Simulation summary

Ca2MnI6, Ag substituting for Mn (AgMn) in a sheet, 1 in every 4 substituted | GGA-PBEsol (remark: doubtful: the moment doesn't fit the electron count, so bands are partly filled on this k-mesh) | total spin moment per cell: 14.86 Bohr magnetons | largest on-site spin moment: 4.390 Bohr magnetons
Cd4Zn4S5Te3 (P3m1), Br substituting for S (BrS) (site 5 of 5), 1 in every 15 substituted | r2SCAN+rVV10 (remark: doubtful) | total spin moment per cell: 0.333 Bohr magnetons | largest on-site spin moment: 0.020 Bohr magnetons
Cs2PoAt6 (Fm-3m), Al substituting for Po, 1 in 4 | r2SCAN meta-GGA (remark: doubtful) | total spin moment per cell: 0.500 Bohr magnetons | largest on-site spin moment: 0.044 Bohr magnetons
Sn3Br2I4 (P-3m1), In substituting for Sn (InSn) (next to 3 Br and 3 I), 1 in every 12 substituted | TM (remark: doubtful: the moment doesn't fit the electron count, so bands are partly filled on this k-mesh) | total spin moment per cell: 0.777 Bohr magnetons | largest on-site spin moment: 0.259 Bohr magnetons
NaCl-type gallium nitride, Co substituting for Ga (CoGa), with 25% cobalt | GGA-PBEsol (remark: doubtful: the moment doesn't fit the electron count, so bands are partly filled on this k-mesh) | total spin moment per cell: 0.774 Bohr magnetons | largest on-site spin moment: 0.760 Bohr magnetons
zinc-blende lithium chloride, neutral vacancy on the Cl sublattice (VCl), 54-atom supercell | r2SCAN+D3(BJ) | total spin moment per cell: 1 Bohr magnetons | largest on-site spin moment: 0.040 Bohr magnetons
vanadium pentoxide (V2O5) (Fdd2), neutral vacancy on the O sublattice (v_O) (site 3 of 3), 28-atom supercell | r2SCAN meta-GGA | total spin moment per cell: 2 Bohr magnetons | largest on-site spin moment: 0.879 Bohr magnetons
ZrTiGe2O8 (Cmm2), B substituting for Ge (BGe) (site 1 of 2), 1 in every 4 substituted | GGA-PBEsol (remark: doubtful) | total spin moment per cell: 0.342 Bohr magnetons | largest on-site spin moment: 0.079 Bohr magnetons
Fe3GaSn2 (P6/mmm), neutral Ga antisite on the Sn site (GaSn), 36-atom supercell | vdW-DF2 (remark: doubtful) | total spin moment per cell: 0.001 Bohr magnetons | largest on-site spin moment: 1.925 Bohr magnetons
hexagonal Ni3In, Rh substituting for In (RhIn), 1 in every 6 substituted | HSE06 hybrid DFT (remark: doubtful) | total spin moment per cell: 10.44 Bohr magnetons
orthorhombic calcium fluoride, neutral H at an interstitial site (H_i), 24-atom supercell | r2SCAN meta-GGA | total spin moment per cell: 1 Bohr magnetons | largest on-site spin moment: 0.606 Bohr magnetons
ordered AlP0.25As0.75 (Pm), neutral vacancy on the P sublattice (VP), 32-atom supercell | TASK | total spin moment per cell: 0.988 Bohr magnetons | largest on-site spin moment: 0.117 Bohr magnetons
Ba5Ta4O15 (P-3m1), Ru substituting for Ta (RuTa) (3-fold site), 1 in every 4 substituted | BLYP | total spin moment per cell: 3.003 Bohr magnetons | largest on-site spin moment: 1.743 Bohr magnetons
Cs2Au2SnS4 (Fddd), neutral H at an interstitial site (H_i), 36-atom supercell | r2SCAN meta-GGA | total spin moment per cell: 1 Bohr magnetons | largest on-site spin moment: 0.185 Bohr magnetons
beta-silicon nitride, Nb substituting for Si (NbSi), with 4.17% niobium | GGA-PBEsol | total spin moment per cell: 1 Bohr magnetons
pyrite-type GeN2, Au substituting for Ge (AuGe), 1 in every 8 substituted | DFT-LDA (remark: doubtful) | total spin moment per cell: 0.273 Bohr magnetons | largest on-site spin moment: 0.093 Bohr magnetons